Computed values

Ga2NAs [#156], (0001) biaxial strain, ε = +1% by SCAN -> volume 16.9 Å³/atom